{"formula": "wurtzite aluminum nitride", "sg": "P6_3mc, No. 186", "xc": "PBEsol+D3", "hole conductivity effective mass (directional harmonic mean) [m_e]": 0.641}
{"formula": "CdPbO2", "case": "2D sheet, strained -1% along both in-plane axes", "xc": "rev-vdW-DF2", "hole conductivity effective mass (directional harmonic mean) [m_e]": 0.646, "E_strain [meV/atom]": 2.078, "average in-plane stress (tensile positive) [N/m]": -0.591}
{"formula": "InAl2P3", "sg": "P3m1, No. 156", "xc": "GGA-PBE", "hole conductivity effective mass (directional harmonic mean) [m_e]": 0.297}
{"formula": "Mg2Zn3O5", "sg": "R3m", "xc": "PBEsol+D3(BJ)", "hole conductivity effective mass (directional harmonic mean) [m_e]": 0.774}
{"formula": "Ba2YNbO6", "sg": "Fm-3m", "case": "-1% biaxial strain in the (111) plane", "xc": "GGA-PBEsol", "remark": "doubtful: the result may have an error that comes from the set-up or the analysis", "hole conductivity effective mass (directional harmonic mean) [m_e]": 1.418}
{"formula": "CaFe2O4-type CaCo2O4", "case": "under uniaxial strain of -1% in the [100] direction", "xc": "GGA-PBEsol", "remark": "doubtful", "hole conductivity effective mass (directional harmonic mean) [m_e]": 7.017}
{"formula": "K2Ag2SeTe", "sg": "P4mm, No. 99", "xc": "GGA-PBE", "hole conductivity effective mass (directional harmonic mean) [m_e]": 0.322}
{"formula": "h-boron nitride", "case": "strained +0.75% in shear between [11-20] and [1-100]", "xc": "rev-vdW-DF2", "remark": "doubtful", "hole conductivity effective mass (directional harmonic mean) [m_e]": 0.957}
{"formula": "GeSi3O8", "sg": "P-4, No. 81", "xc": "GGA-PBE", "remark": "doubtful", "hole conductivity effective mass (directional harmonic mean) [m_e]": 5.711}
{"formula": "Mg2Cd3Zn3O8", "sg": "P3m1, No. 156", "case": "uniaxial strain ∥ [0001]: +2.4%, transverse dimensions constant", "xc": "GGA-PBEsol", "remark": "doubtful: the gap is so narrow that the bands may be inverted", "hole conductivity effective mass (directional harmonic mean) [m_e]": 0.495}
{"formula": "AlGaP2", "sg": "P3m1, No. 156", "xc": "GGA-PBEsol", "hole conductivity effective mass (directional harmonic mean) [m_e]": 0.323}
{"formula": "lead hafnate (PbHfO3)", "sg": "P4mm, No. 99", "xc": "rev-vdW-DF2", "hole conductivity effective mass (directional harmonic mean) [m_e]": 0.577}
{"formula": "YGaO3", "sg": "P3m1, No. 156", "xc": "GGA-PBE", "hole conductivity effective mass (directional harmonic mean) [m_e]": 1.462, "modulus of rigidity (Hill average) [GPa]": 42.19, "modulus of elasticity (Hill average) [GPa]": 105.4, "C11 [GPa]": 233.1, "C12 [GPa]": 90.14}
{"formula": "SnSi4Ge5", "sg": "I-4, No. 82", "xc": "GFN1-xTB (tight binding)", "hole conductivity effective mass (directional harmonic mean) [m_e]": 0.168, "modulus of rigidity (Hill average) [GPa]": 36.41, "modulus of elasticity (Hill average) [GPa]": 94.25, "C11 [GPa]": 118.4, "C12 [GPa]": 51.61}
{"formula": "WSSe", "sg": "P3m1, No. 156", "case": "(0001) biaxial strain, ε = +0.8%", "xc": "GFN1-xTB (tight binding)", "hole conductivity effective mass (directional harmonic mean) [m_e]": 0.740, "E_strain [meV/atom]": 1.566, "mean in-plane stress σ_∥ (positive = tensile) [GPa]": 1.727}
{"formula": "La2YAl3O9", "sg": "P-3m1, No. 164", "xc": "r²SCAN+rVV10", "hole conductivity effective mass (directional harmonic mean) [m_e]": 0.853}
{"formula": "tantalum(V) nitride (Ta3N5)", "sg": "Imm2, No. 44", "case": "(001) biaxial strain, ε = +3%", "xc": "GLLB-SC", "remark": "doubtful", "hole conductivity effective mass (directional harmonic mean) [m_e]": 1.252}
{"formula": "SrSnBr4", "sg": "P4/nmm, No. 129", "case": "at 2 GPa", "xc": "rVV10", "hole conductivity effective mass (directional harmonic mean) [m_e]": 0.920}
{"formula": "kyanite (Al2SiO5)", "sg": "P-1, No. 2", "case": "under uniaxial strain of +3% in the [001] direction", "xc": "GGA-PBE", "hole conductivity effective mass (directional harmonic mean) [m_e]": 2.496, "E_strain [meV/atom]": 7.024, "uniaxial stress (tension positive) [GPa]": 8.081}
{"formula": "ScCu2InO4", "sg": "C2/m", "xc": "r²SCAN", "remark": "doubtful", "hole conductivity effective mass (directional harmonic mean) [m_e]": 3.371}
{"formula": "HgSeWO6", "sg": "P-421m", "xc": "rev-vdW-DF2", "hole conductivity effective mass (directional harmonic mean) [m_e]": 1.689}
{"formula": "Hf2ZrSnS8", "sg": "I-42m", "xc": "r²SCAN", "hole conductivity effective mass (directional harmonic mean) [m_e]": 0.656}
{"formula": "GaAl2P3", "sg": "P3m1, No. 156", "xc": "DFT-LDA", "hole conductivity effective mass (directional harmonic mean) [m_e]": 0.286}
{"formula": "K6InAuS4", "sg": "R-3, No. 148", "xc": "GGA-PBEsol", "hole conductivity effective mass (directional harmonic mean) [m_e]": 2.131}
{"formula": "InScN2", "sg": "P3m1, No. 156", "xc": "BLYP", "remark": "doubtful", "hole conductivity effective mass (directional harmonic mean) [m_e]": 1.103}
{"formula": "Sr2MgB2Se6", "sg": "C2/m, No. 12", "xc": "GGA-PBE", "hole conductivity effective mass (directional harmonic mean) [m_e]": 0.513}
{"formula": "SrBiTe2F", "case": "2D sheet", "xc": "WC", "remark": "doubtful", "hole conductivity effective mass (directional harmonic mean) [m_e]": 0.118}
{"formula": "Zn3Se2Te", "sg": "P3m1, No. 156", "xc": "GGA-PBEsol", "hole conductivity effective mass (directional harmonic mean) [m_e]": 0.229}
{"formula": "SnO2", "sg": "C2/c", "xc": "r²SCAN", "remark": "doubtful", "hole conductivity effective mass (directional harmonic mean) [m_e]": 1.654}
{"formula": "AuSbSSe", "sg": "R3m, No. 160", "case": "at 3 GPa", "xc": "PBEsol+D3", "hole conductivity effective mass (directional harmonic mean) [m_e]": 0.572}
{"formula": "sodium hexachlorotitanate (Na2TiCl6)", "sg": "Fm-3m, No. 225", "xc": "GGA-PBEsol", "remark": "doubtful", "hole conductivity effective mass (directional harmonic mean) [m_e]": 1.259}
{"formula": "monoclinic hafnia", "sg": "P2_1/c, No. 14", "case": "(100) biaxial strain, ε = -1%", "xc": "optB86b-vdW", "remark": "doubtful", "hole conductivity effective mass (directional harmonic mean) [m_e]": 2.323}